gaseous MoO2(OEt), name: ethoxodioxomolybdenum / CCSD(T)//ωB97X-D3(BJ) (remark: not checked against measurements) / vertical ionization energy 8.70 eV / adiabatic ionization energy 8.43 eV / vertical electron affinity 1.60 eV / adiabatic electron affinity 1.87 eV / anion vertical detachment energy 1.90 eV